Calculated properties

Task: estimate the HSE06 on r2SCAN geometries result for an O atom (bonded to 2 Ga and 1 Zn; 2.88 Å from the defect) at interstitial H (charge +1; as a hydroxyl; nearest metals Zn at 2.3 Å, Ga at 2.4 Å, Zn at 2.5 Å, Ga at 2.7 Å and Ga at 3.2 Å) in amorphous Ga-Zn oxide (Ga:Zn = 2:1) (remark: such values missed their lab check; a learned potential made the glass; includes a lasting rearrangement of the glass).
Answer: ¹⁷O quadrupole coupling C_Q (eQV_zz/h) 6.36 MHz

Task: estimate the G0W0@ωB97X-D3(BJ)//ωB97X-D3(BJ) result for gaseous Si(SiMe3)Cl3 (name: trichloro(trimethylsilyl)silane).
Answer: binding energy of occupied level 1 counted down from the HOMO, degenerate levels counted once 10.0 eV, binding energy of occupied level 2 counted down from the HOMO, degenerate levels counted once 11.5 eV, binding energy of occupied level 3 counted down from the HOMO, degenerate levels counted once 11.5 eV, binding energy of occupied level 4 counted down from the HOMO, degenerate levels counted once 11.9 eV, binding energy of occupied level 5 counted down from the HOMO, degenerate levels counted once 12.6 eV and binding energy of occupied level 6 counted down from the HOMO, degenerate levels counted once 13.2 eV

Q: What does HSE06 hybrid DFT give for Mo_Ge in rutile GeO₂ (total magnetic moment 0 μB for q = +2 and 1 μB for q = +1) (remark: such energies were too low in their lab check)?
A: The vertical optical emission energy, conduction band to defect, charge +2 before capture is 2.01 eV and the vertical photoionisation energy for hole release from charge state +2 is 1.76 eV.

Q: What does r2SCAN+rVV10 give for BCl₃ on the unpassivated, W-terminated (0001) surface of WC (not dissociated, surface concentration 1.14E14 cm-2) (remark: at best metastable, as a reacted form is lower in r2SCAN+rVV10)?
A: The Bader charge on the adsorbate (net, positive for electron loss) is -0.97 e and the adsorbate-induced work-function shift, Δφ is -0.33 eV.

Task: estimate the r2SCAN+rVV10 result for manganese substituted on a Ti site at the CSL interface between C54-type TiSi₂(001) and bilayer graphene (substituting on the most compressed Ti site, one solute atom per 0.59 nm², matched at 1:4 surface cells, rotated by 0.1°, graphene strained by -2.8% and -3.4%, with a the shortest axis and c the longest) (remark: not checked against measurements; an idealized interface, with no sites tried inside the graphene).
Answer: segregation energy E_seg (zero: solute substituting in bulk TiSi₂, negative: bound) -0.08 eV

Task: estimate the DD-PBE0 on HSE06 geometries result for an Al_B-B_N pair in h-BN (at the measured lattice, charge -1, spin 1/2, about Cs symmetry, nucleus: N with 3 B at 1.43 to 1.47 Å, 2.51 Å from the atom with the most spin, mean of 2 alike).
Answer: a_iso(¹⁴N) 10.4 MHz, axial part b of the ¹⁴N hyperfine interaction (A∥ = a_iso + 2b) 1.87 MHz, ¹⁴N nuclear quadrupole coupling constant 0.52 MHz and net spin within the atom's Voronoi cell 0.035 electrons

Task: estimate the DD-RSH-CAM result for Cr on Si's site in ZrSiO4 in I41/amd.
Answer: d_min(Cr–O), q = -1 1.82 Å, Δr(Cr) from the lattice site, q = -1 0.00 Å, d_min(Cr–O), q = -2 1.91 Å and Δr(Cr) from the lattice site, q = -2 0.00 Å

Q: What does HSE06 hybrid DFT give for Nᵢ in rhombohedral LaAlO₃ (remark: a lower state may be missing; this method missed its lab check on levels)?
A: The PL FWHM (300 K, electron capture, initial charge 0) is 0.81 eV.

In the lab, ZnS (phase not stated) shows a defect level below the conduction band of 0.5 eV (for In, donor, on Zn site).
Q: What does HSE06 hybrid DFT give for In_Zn in zinc blende ZnS (remark: a lower state may be missing; a charge may not be stable; the host's gap may be too narrow; this method missed its lab check)?
A: The (+/0) charge transition level above the VBM is 3.20 eV, the (+/0) charge transition level below the CBM is 0.18 eV, the (0/-) charge transition level above the VBM is 3.25 eV and the (0/-) charge transition level below the CBM is 0.13 eV.

Task: estimate the r2SCAN on r2SCAN+rVV10 geometries result for an N atom (in C6H17HfN2O; bonded to 2 C and Hf; one of 2 alike) of the adsorbed product of the step O-Hf(NEtMe)3* + H2O → O-Hf(NEtMe)2(OH)* + HNEtMe (earlier: Hf(NEtMe)4 binds at O-H and loses NEtMe as HNEtMe) on amorphous Ta₂O₅ surface with OH at an areal density of 4.7 nm⁻² (adsorbed at an areal density of 0.79/nm²) (remark: one small patch, and a learned potential made the glass; the surface is metastable, as it has a lower form; the product may have lower forms).
Answer: Q_Bader of N (ground state) -1.31 e, QTAIM charge of N in the presence of the core hole, including the hole's charge -1.20 e, Bader electrons gained by the adsorbate upon core-hole creation (overestimates the charge transfer) 0.13 and max–min spread in initial-state N 1s chemical shifts among like atoms 0.09 eV

Task: estimate the r2SCAN meta-GGA result for an In atom (bonded to 6 O; to 5 O without the defect; 3.94 Å from the defect) at an O vacancy (charge 0; the missing O was bonded to 4 In; nearest metals In at 2.0 Å, In at 2.1 Å, In at 2.2 Å, In at 2.6 Å and Ga at 3.5 Å) in a-InGaZnO (In:Ga:Zn = 3:1:2) (remark: such values missed their lab check, which had only other elements; a learned potential made the glass; includes a lasting rearrangement of the glass).
Answer: nuclear quadrupole interaction constant C_Q(¹¹⁵In) 111 MHz and asymmetry parameter η of the electric field gradient tensor 0.76

Q: What does RPBE on r2SCAN geometries give for a single interstitial Re atom in a-W₂C (starting positions at the largest voids, after relaxation, mean over sites) (remark: the same calculation in r2SCAN missed its lab check; a learned potential made the glass; an estimate, as the glass settled further at some sites; the glass settled further at some sites; other atoms move most in some hops; single hops understate the barrier to diffusion)?
A: The solution energy at the transition state of the lowest-barrier hop (bulk Re reference) is 2.78 eV.

Q: What does r2SCAN meta-GGA give for a Zn atom (neighbours O at 1.96, 1.96 and 2.00 Å; H at 1.71 Å; nearest metal Zn at 3.05 Å; 1.71 Å from the defect) at an O vacancy holding two H (charge 0; as two H on metals; the missing O was bonded to 2 In and 2 Zn; nearest metals Zn at 2.1 Å, In at 2.3 Å, In at 2.5 Å, In at 3.0 Å and Zn at 3.3 Å) in In-Zn-O in the amorphous phase (In:Zn at. ratio 2:1) (remark: such values missed their lab check; a learned potential made the glass; includes a lasting rearrangement of the glass)?
A: The ⁶⁷Zn NMR quadrupolar coupling parameter C_Q is -16.3 MHz and the asymmetry parameter η of the electric field gradient tensor is 0.77.

Q: What does r2SCAN meta-GGA give for a Ga atom (bonded to 4 O; to 5 O without the defect; 2.25 Å from the defect) at an O vacancy (charge +2; the missing O was bonded to 2 In and 2 Ga; nearest metals In at 2.0 Å, Ga at 2.3 Å, Ga at 2.4 Å, In at 2.5 Å and In at 3.5 Å) in In-Ga-O in the amorphous phase (In:Ga at. ratio 1:2) (remark: such values missed their lab check; a learned potential made the glass)?
A: The ⁷¹Ga quadrupolar coupling constant C_Q is -23.2 MHz and the asymmetry parameter η of the electric field gradient tensor is 0.67.

Q: What does rev-vdW-DF2 give for H₂O₂(ads) on Rh(111) precovered with cyclopentadienyl (Cp) groups at 1.9 per nm² (cell cross-section 1.57 nm^2)?
A: The Bader charge on the adsorbate (net) is -0.10 e, the ΔWF on adsorption is 0.15 eV and the top harmonic vibrational frequency of the adsorbed species is 3337 1/cm.

Task: estimate the RPBE//r2SCAN+rVV10 result for the reaction MoOCl4 → MoOCl3* + Cl* (dissociative adsorption) on bare Ir(111) (1.02 nm² cell) (remark: r2SCAN+rVV10 missed its lab check on barriers; a higher saddle may lie on the way; a lower path may exist; the saddle covers only a later part of the step; the saddle covers only part of the step).
Answer: ΔE‡_rev 0.29 eV

Task: estimate the HSE06 hybrid DFT result for nitrogen on the oxygen site near the interface of a-Al₂O₃ on a-InGaZnO₄ (6.5 Å deep in a-InGaZnO₄, measured from interface 1) (remark: one site in one model; a metastable level; includes a wider rearrangement of the stack; its depth differs with its charge; this method missed its lab check).
Answer: trap energy E_T − E_V for the +4/+3 transition, with respect to the a-InGaZnO₄ valence band 1.41 eV

Q: What does r2SCAN + T-matrix give for Asᵢ in zinc blende BP (net charge +1 e) (remark: not checked against measurements)?
A: The ν_res, lowest resonant scattering frequency of phonons, sharp or broad, from phase shifts is 2.8 THz.

Q: What does PBEsol on r2SCAN geometries give for Cdᵢ in TaSi₂ in P6₂22 (remark: not checked against measurements; it pushes an atom of Si off its site)?
A: The E_sol(Cd) vs. bulk Cd is 6.13 eV.

Q: What does rev-vdW-DF2//r2SCAN+rVV10 give for (010)-oriented NiSi (Pnma axes, b shortest) with 21.3 fluorine atoms per square nanometer adsorbed on its previously bare surface (1.13 nm^2 surface supercell) (remark: a rebuilt layer, which a real surface needn't reach; the starting surface has a lower form)?
A: The Φ is 5.78 eV and the work function change upon surface modification is 0.91 eV.

Q: What does PBEsol on r2SCAN geometries give for Pb on Hf's site at the I2 stacking fault on (0001) in Hf in P63/mmc (remark: not checked against measurements)?
A: The segregation energy at the site closest to the fault plane (negative = bound) is -0.523 eV.

Task: estimate the r2SCAN+rVV10 result for the etch step (*O)2SiF2 + HF(g) + H2O(g) → (*O)SiF3 + *OH + H2O(g) (HF breaking the Si-O back bond, with H2O as the proton's relay) on α-quartz SiO2(0001) with 9.7 F per nm² (1.44 nm² cell) (remark: this method missed its lab check on barriers; a barrierless path may exist; the saddle may be that of another motion).
Answer: E_a (from the adsorbed state) 0.71 eV, transition-state energy relative to the separated reactants -0.16 eV and reverse activation barrier with respect to the adsorbed final state 0.56 eV

Q: What does ωB97M-V/SMD//B3LYP-D4 with no outer waters give for the aqueous conversion of [Sr(C6H4O2)(OH)(H2O)6]⁻ (distorted capped square antiprismatic, singlet, ligand bound by 2 phenolic O) to [Sr(C6H4O2)(OH)(H2O)4]⁻ (capped trigonal prismatic, singlet, ligand bound by 2 phenolic O) (balanced by liquid water; ligand, in any protonation state: catecholate) (remark: not checked against measurements)?
A: The standard free energy change ΔG° at 25 °C is 7.9 kJ mol⁻¹.

Task: estimate the r2SCAN+rVV10 result for the reaction Si-O + CH3OH → Si-OCH3 + H-O of one molecule with one Si-O bond in organosilicate glass (SiCOH) with 25% of its bridges as Si-CH₂-Si (Si₃₂C₁₆O₄₈H₃₂ model) (lowest of all such bonds tested) (remark: this method missed its lab check on reaction energies; the glass is a bond-switching model).
Answer: ΔE_r with respect to the isolated gas molecule and the empty glass host (exothermic if < 0) -0.27 eV

Task: estimate the HSE06 on r2SCAN geometries result for an O atom (bonded to 2 In and 1 Ga; 3.16 Å from the defect) at an O vacancy (charge +2; the missing O was bonded to 1 In, 1 Ga and 1 Zn; nearest metals Ga at 1.9 Å, Zn at 2.0 Å, In at 2.6 Å, Ga at 3.3 Å and Ga at 3.3 Å) in a-InGaZnO (In:Ga:Zn = 2:1:2) (remark: such values missed their lab check; a learned potential made the glass; includes a lasting rearrangement of the glass).
Answer: ¹⁷O quadrupole coupling C_Q (eQV_zz/h) 5.36 MHz

Task: estimate the r2SCAN molecular dynamics result for one impact of a neutral 75 eV Ar atom on Si(100)-2×1 fully covered by F-Si-Si-F dimers (normal incidence, b = 1.31 Å and 0.63 Å to Si atoms at 2.5 Å and 3.9 Å below the top respectively, T_s = 0 K) (remark: not checked against measurements; the slab is thin for this impact; one trajectory, not a mean).
Answer: kinetic energy of the Si ejected from the back 0.60 eV and exit angle of the Si ejected from the back (from the normal) 87 degrees

Task: estimate the HSE06 hybrid DFT result for a S_O-Hᵢ pair in monoclinic HfO₂ in P2₁/c (charge 0, spin 1/2, on the O site with 3 Hf at a mean 2.08 Å, about C1 symmetry, nucleus: O with 3 Hf at 2.05 to 2.11 Å and 1 H at 2.31 Å, 2.31 Å from the atom with the most spin) (remark: this charge is never the stable one).
Answer: oxygen-17 hyperfine interaction tensor eigenvalue closest to zero -2.03 MHz, oxygen-17 hyperfine interaction tensor eigenvalue with the middle absolute value -2.48 MHz, principal component of A(¹⁷O) with the largest absolute value -10.9 MHz and core spin-polarisation contribution to A_iso(¹⁷O) 1.98 MHz

Q: What does HSE06 on r2SCAN geometries give for a Zn atom (bonded to 4 O; 3.64 Å from the defect) at interstitial H (charge -1; as H on metal; nearest metals Zn at 1.6 Å, Zn at 1.7 Å, Zn at 3.1 Å, Zn at 3.5 Å and Ga at 3.5 Å) in Ga-Zn-O in the amorphous phase (Ga:Zn at. ratio 1:5) (remark: such values missed their lab check; a learned potential made the glass; usually not the lowest form at this charge; includes a lasting rearrangement of the glass)?
A: The ⁶⁷Zn NMR quadrupolar coupling parameter C_Q is -15.9 MHz.

Q: What does r2SCAN ΔSCF on r2SCAN+rVV10 geometries give for a surface Mo atom (bonded to 10 Mo, and to C of the adsorbate; level with the adsorbate-free surface's top heavy atom; one of 2 alike) beside intact adsorbed RuCp2 on clean Mo(110) surface (adsorbed at an areal density of 0.89/nm²) (remark: its lab check passed, but had no case like this; partly dissociated, with a bond stretched by over 18%)?
A: The binding energy of the Mo 3d5/2 photoemission line (zero at the Fermi level, calibrated using one measured line) is 227.73 eV, the Mo 3d5/2 chemical shift referenced to the substrate's own Mo 3d5/2 line is -0.17 eV, the initial-state Mo 3d5/2 chemical shift referenced to the substrate signal is -0.05 eV and the final-state contribution to the Mo 3d5/2 core-level shift relative to the substrate peak is -0.12 eV.

Q: What does r2SCAN+rVV10 give for a bilayer of SnSSe (Se-Sn-S from the bottom) on SnSe₂ in AbC AcB stacking (stacking listed bottom to top, anions in uppercase, layers strained to a common in-plane lattice constant) (remark: not checked against measurements)?
A: The VB maximum at 0.24 of the Γ-to-M segment (upper vacuum level set to zero) is -6.514 eV, the share of the VBM partial charge density in layer 1 from the bottom is 96 %, the share of the VBM partial charge density in layer 2 from the bottom is 4 %, the energy of the conduction band bottom at M with the top-side vacuum level set to zero is -5.507 eV, the CBM weight on layer 1 from the bottom is 47 % and the CBM weight on layer 2 from the bottom is 53 %.

Q: What does DD-PBE0 on HSE06 geometries give for a Sn_Ga-V_Ga pair in zinc blende GaAs (charge 0, spin 1, about Cs symmetry, nucleus: As with 4 Ga at 2.45 to 2.48 Å, 4.1 Å from the atom with the most spin, mean of 2 alike) (remark: probably depends on the cell's size; the isotropic part lacks core polarization)?
A: The isotropic hyperfine coupling to arsenic-75 is 5.08 MHz and the axial hyperfine interaction parameter b for ⁷⁵As (where A∥ = a + 2b) is 8.99 MHz.

Q: What does r2SCAN+rVV10 give for the band of the scissor of NH2 bonded to Ga (4 modes per cell) at the reacting site before the step N-H* + HfCl4 → N-HfCl3* + HCl on GaN(10-10) surface with each top-layer Ga capped by one NH₂ and each top-layer N by one H (supercell cross-section 1.0 nm²) (remark: not checked against measurements)?
A: The surface-normal component of the infrared intensity per cell is 40 km/mol.